Calculated properties

## CoPt6Ni5 (Cmmm)
EAM (force field) results
lowest zone-centre optic mode frequency (negative when imaginary): 70.50 cm⁻¹

## Ga3In2 (R-3m)
PBEsol results
lowest zone-centre optic mode frequency (negative when imaginary): 59.94 cm⁻¹

## PbCd3SeTe3 (Pmm2)
PET-OMat-S (machine-learned potential) results
lowest zone-centre optic mode frequency (negative when imaginary): 21.62 cm⁻¹

## La4AgAuPb4 (Cm)
PET-OMAD-S (machine-learned potential) results
lowest zone-centre optic mode frequency (negative when imaginary): 21.17 cm⁻¹

## cubic AuCuHfIn (F$\bar{4}$3m, no. 216)
PBEsol results
lowest zone-centre optic mode frequency (negative when imaginary): 105.8 cm⁻¹

## orthorhombic AgIn$_4$Ni$_7$ (Imm2, no. 44)
MACE-MPA-0 (machine-learned potential) results
lowest zone-centre optic mode frequency (negative when imaginary): -56.26 cm⁻¹

## orthorhombic ordered HgS$_{0.5}$Se$_{0.5}$ (Pmmn, no. 59)
MACE-MPA-0 (machine-learned potential) results
lowest zone-centre optic mode frequency (negative when imaginary): -105.1 cm⁻¹

## tetragonal Al$_8$Ge (I4/mmm, no. 139)
PBEsol results
lowest zone-centre optic mode frequency (negative when imaginary): 87.59 cm⁻¹

## hcp Hf
r2SCAN results
lowest zone-centre optic mode frequency (negative when imaginary): 87.54 cm⁻¹

## tetragonal Rh$_3$V$_2$ (I4/mmm, no. 139)
MACE-MPA-0 (machine-learned potential) results
lowest zone-centre optic mode frequency (negative when imaginary): 73.53 cm⁻¹

## trigonal Nb$_{10}$Si$_7$ (P$\bar{3}$1m, no. 162)
HSE06 results
lowest zone-centre optic mode frequency (negative when imaginary): 121.4 cm⁻¹

## rhombohedral Ca$_2$Rh$_3$Ti (R$\bar{3}$m, no. 166)
PET-OMat-S (machine-learned potential) results
lowest zone-centre optic mode frequency (negative when imaginary): -56.75 cm⁻¹

## C30H12S4 (P-1)
rVV10 results
lowest zone-centre optic mode frequency (negative when imaginary): 21.08 cm⁻¹

## rhombohedral Fe$_6$NO (R$\bar{3}$, no. 148)
PBEsol results
lowest zone-centre optic mode frequency (negative when imaginary): 135.0 cm⁻¹

## hexagonal AlC$_2$SiTi$_4$ (P$\bar{6}$m2, no. 187)
PET-OMat-S (machine-learned potential) results
lowest zone-centre optic mode frequency (negative when imaginary): 103.9 cm⁻¹

## MgLaScO4 (Aem2)
MACE-MPA-0 (machine-learned potential) results
lowest zone-centre optic mode frequency (negative when imaginary): -189.2 cm⁻¹

## monoclinic NbO$_4$Tl (P2/c, no. 13)
SevenNet-0 (machine-learned potential) results
lowest zone-centre optic mode frequency (negative when imaginary): 68.70 cm⁻¹

## rhombohedral FeO$_3$Ti (R$\bar{3}$c, no. 167)
MACE-MPA-0 (machine-learned potential) results
remark: not the ground state; doubtful: it relaxed to a cell whose proportions differ from the given one's by over 8%
lowest zone-centre optic mode frequency (negative when imaginary): -319.4 cm⁻¹

## tetragonal MoN$_4$Na$_2$Sn (I$\bar{4}$, no. 82)
PBEsol results
lowest zone-centre optic mode frequency (negative when imaginary): 141.1 cm⁻¹
relative permittivity ε$_r$ (electronic contribution, averaged over directions): 5.724
long-wavelength index of refraction (isotropic average): 2.393

## tetragonal CsO$_4$Rb$_2$Re (I$\bar{4}$2m, no. 121)
MACE-MPA-0 (machine-learned potential) results
lowest zone-centre optic mode frequency (negative when imaginary): 46.16 cm⁻¹

## trigonal Cd$_3$Pb$_3$S$_2$Se$_4$ (P$\bar{3}$m1, no. 164)
PBEsol results
lowest zone-centre optic mode frequency (negative when imaginary): 32.53 cm⁻¹

## tetragonal CrHf$_2$Ni (P4/mmm, no. 123)
PBEsol results
lowest zone-centre optic mode frequency (negative when imaginary): 83.51 cm⁻¹

## monoclinic Au$_8$Fe$_2$Nb (C2/m, no. 12)
PET-OMat-S (machine-learned potential) results
lowest zone-centre optic mode frequency (negative when imaginary): 50.77 cm⁻¹

## cubic ordered ScAs$_{0.75}$P$_{0.25}$ (Pm$\bar{3}$m, no. 221)
PET-OMat-S (machine-learned potential) results
lowest zone-centre optic mode frequency (negative when imaginary): 107.1 cm⁻¹

## orthorhombic O$_{15}$SrV$_{10}$ (Cmce, no. 64), uniaxial strain ∥ [010]: +3%, transverse dimensions constant
PBEsol results
lowest zone-centre optic mode frequency (negative when imaginary): -35.52 cm⁻¹

## orthorhombic Ga$_3$TiV$_2$ (Cmmm, no. 65)
HSE06 results
lowest zone-centre optic mode frequency (negative when imaginary): 178.9 cm⁻¹

## tetragonal As$_2$La$_2$Ni$_2$SiSn (P4mm, no. 99)
PBEsol results
lowest zone-centre optic mode frequency (negative when imaginary): 39.96 cm⁻¹

## orthorhombic ordered Ti$_2$Zn$_{0.5}$Cd$_{0.5}$ (Pmmn, no. 59)
r2SCAN results
lowest zone-centre optic mode frequency (negative when imaginary): 75.65 cm⁻¹

## hexagonal C$_2$GaSnV$_4$ (P$\bar{6}$m2, no. 187)
HSE06 results
lowest zone-centre optic mode frequency (negative when imaginary): 89.50 cm⁻¹

## Cr7Sn (Pm-3)
LDA results
lowest zone-centre optic mode frequency (negative when imaginary): 136.4 cm⁻¹

## MgCdS2 (P3m1), on the lattice of MgZnS2
PET-MAD-S 1.6 (machine-learned potential) results
lowest zone-centre optic mode frequency (negative when imaginary): 36.57 cm⁻¹

## Sc2Bi2TeSe (P4mm)
PBEsol results
lowest zone-centre optic mode frequency (negative when imaginary): -32.93 cm⁻¹